Calculated properties

Compound & Symmetry & Case & Theory & Density of states within about 0.2 eV of the Fermi level [states/eV per atom] & Mean Fermi velocity [10⁵ m/s] & Energy relative to the unstrained cell [meV/atom] & Mean in-plane stress, positive in tension [GPa] \\
\hline
Sr2RuGa & R3m & (0001) in-plane biaxial strain of -1.5% & r2SCAN & 0.743 & 4.064 & 5.108 & -1.840 \\